DFT results

Compound, Space group, Case, Method, Remark, Result
"S-adsorbed Ru(0001) (θ = 7.9 S/nm², initially adsorbate-free surface)", -, 0.76 nm² supercell, r2SCAN+rVV10, this method missed its lab check on level shifts, "E_vac − EF 5.16 eV; modification-induced work function change, ΔΦ 0.09 eV"
the gas-phase protolysis WF6 + HN(CH3)2 → W(N(CH3)2)F5 + HF, -, -, ωB97M-V//ωB97X-D3(BJ), this method missed its lab check on activation energies, enthalpic barrier at 298 K from infinitely separated reactants along the singlet reaction path 83.3 kJ/mol
Nb, Im-3m, "O trapped at a vacancy, O next to 5 Nb", r2SCAN, -, minimum O-Nb distance 2.14 Å; distance from O to the nearest ideal Nb lattice site (vacant) 1.61 Å
the reaction Mo(N(CH3)2)4* + O* → Mo(CH3NCH2)(N(CH3)2)3* + OH* on Mo(111), -, -, optB88-vdW//rev-vdW-DF2, the same calculation in rev-vdW-DF2 missed its lab check, reaction barrier referenced to the separately adsorbed reactants 0.71 eV
α-cristobalite SiO2(101) with 2.4 OSiMe3 and 2.4 OH per nm², -, "C atom (in C5H8O2; bonded to 2 C and O) of reacted acetylacetone (enol) (turned into C6H11O2 (with CH3 from the slab, on Si)), coverage 0.61 per nm²", r2SCAN ΔSCF on r2SCAN+rVV10 geometries, not checked against measurements; one of several forms of this termination; other products may be lower, "C 1s core-level binding energy shift ΔEB referenced to C bonded to O and 2 C in the free Hacac molecule (1.25, 1.43 and 1.50 Å from its heavy neighbors) -2.16 eV; initial-state part of the C 1s shift (relative to C bonded to O and 2 C in gaseous Hacac, 1.25, 1.43 and 1.50 Å from its heavy neighbours) -1.13 eV; final-state (screening) part of the C 1s shift (relative to C bonded to O and 2 C in gaseous Hacac, 1.25, 1.43 and 1.50 Å from its heavy neighbours) -1.03 eV"
a-InGaZnO4, -, "O atom (bonded to 1 In and 3 Zn; 2.98 Å from the defect) at an O vacancy (charge +2; the missing O was bonded to 1 Ga and 2 Zn; nearest metals Zn at 2.0 Å, Zn at 2.0 Å, Ga at 2.6 Å, Ga at 2.9 Å and In at 3.7 Å)", HSE06 on r2SCAN geometries, such values missed their lab check; a learned potential made the glass; includes a lasting rearrangement of the glass, electric quadrupole coupling constant C_Q of the O-17 nucleus -3.14 MHz
α-alumina, R-3c, "v_{O}–C_{Al} complex, charge +3, C1 symmetry, local vibrational mode: the 3rd highest of 3, mostly of atoms other than the defect's C", RPBE at r2SCAN's lattice, "its lab check passed, but had no case like this", ω_harm 1070 cm^-1
N on Si's site in free-standing monolayer WSi2N4, -, -, r2SCAN+rVV10+SOC, such values missed their lab check, ε(0/-) − Ev 0.71 eV; Ec − ε(0/-) 1.52 eV; ε(0/-1) − E_vac -4.51 eV
"SiMe3(NEt2) adsorbed on Si(100)-(2×1), with one H on each dimer atom", -, "molecular adsorption, coverage 0.85 nm⁻²", r2SCAN+rVV10, -, closest-contact distance between adsorbate N and surface H atoms not bonded to each other 2.52 Å
hydroxylated m-ZrO2(-111) with 4.5 bridging OH/nm², -, "reaction O-H* + Hf(NMe2)4 → O-Hf(NMe2)3* + HNMe2 (Hf(NMe2)4 = tetrakis(dimethylamido)hafnium) at a full inhibitor layer of butanal (bound by butanal + H* → C4H9O*; 3.0 per nm²), at a gas pressure of 10 Pa, in a 1.33 nm² simulation cell", transition-state theory on ωB97M-V//r2SCAN+rVV10, not checked against measurements; an unconfirmed saddle; with estimated vibrations, log10 of the forward rate constant from the adsorbed state (s⁻¹) at 250 °C -2.2
gas-phase dissociative electron attachment e⁻ + ZrF4(PMe3) → ZrF3(PMe3) + F⁻, -, -, r2SCAN-D4//ωB97X-D3(BJ), not checked against measurements, 0 K thermochemical threshold energy 3.35 eV
bare Cu(111), -, "ordered monolayer of the carboxylic acid C13H26O2 (R-COOH → RCOO* + ½ H2, R = dodecyl)", r2SCAN+rVV10 on rev-vdW-DF2 geometries, "not checked against measurements; a small difference, which magnifies errors", energy change per molecule added on taking the packing density from 3.64 to 4.55 per nm² (negative if energy is released) -1.8 eV; energy change per molecule added on taking the packing density from 4.55 to 5.21 per nm² (negative if energy is released) -1.9 eV
peroxide-type STH defect (q = +2) in a-InGaZnO (In/Ga/Zn = 5/1/6), -, "on atoms within a few Å of an O site at the top of the valence band, originally bonded to Ga at 1.90 Å, Zn at 1.95 Å, Zn at 2.07 Å, In at 2.33 Å", HSE06, "a learned potential made the glass; not checked against measurements, and a related check on crystals missed; one site in one model", Ec − ε(2+/0) 1.39 eV; ε(2+/0) − Ev 0.75 eV
"OH adsorbed on aminated monoclinic HfO2(001), with 3.8 bridging NH2 and 3.8 bridging OH per nm²", -, "molecular adsorption, coverage 0.95 nm⁻²", r2SCAN+rVV10, "the surface is metastable, as it has a lower form", "total Bader charge summed over the adsorbate atoms, net of nuclear charge -0.51 e; adsorption-induced change in vacuum level, ΔE_vac -0.01 eV; absolute net spin population of the adsorbate from Hirshfeld analysis 0.32 μ_B"
gas-phase dissociative electron attachment e⁻ + SbMe2 → SbMe + CH3⁻, -, -, ωB97M-V//ωB97X-D3(BJ), not checked against measurements, 0 K thermochemical threshold energy 2.24 eV
AlEt3 adsorbed on bare Ti(0001), -, "coverage 0.84 per nm², reacted: split into AlC6H9 (on Ti) and 6 × H (on Ti), 6 C-H bonds opened", r2SCAN+rVV10, "this method missed its lab check; the slab's magnetism is unchecked; the slab's magnetism is probably much exaggerated; counts from the monomer, though the vapour can be largely dimers; other products may be lower", E_ads for reactive adsorption from the gas phase (negative if exothermic) -8.11 eV
Ru_1 on Au(100), -, -, r2SCAN+rVV10, "the adatom is metastable, as it's lower once it enters or rearranges the surface", adatom–surface-atom exchange energy -0.462 eV
noncentrosymmetric orthorhombic Pca2₁ polymorph of Hf0.5Zr0.5O2, -, "film orientation (011), biaxial strain +3%, alloy model: one Hf16Zr16O64 SQS, domain state: single, tensor axes: 1 = long axis, 3 = P direction from the fluorite reference", r2SCAN, not checked against measurements, C44 83 GPa; C55 40 GPa; C66 97 GPa
"reaction intermediate of TiBr4 + BH3 → TiHBr3 + BH2Br (ligand exchange, gas phase)", -, "spin multiplicity 1, containing both the breaking and the forming bonds", r2SCAN-D4//ωB97X-D3(BJ), not checked against measurements, enthalpy relative to the separated reactants at 298 K -66.5 kJ/mol
"magnesium- and germanium-codoped wurtzite GaN, with 16.7% and 16.7% of cation sites occupied, respectively", -, "relaxed lattice parameters and positions (zero stress), one Ga32Mg8Ge8N48 SQS, no configurational averaging", LDA, not checked against measurements, static dielectric tensor component ε11 = ε22 at constant strain (3 ∥ c) 9.89; static dielectric constant along c at fixed strain 10.86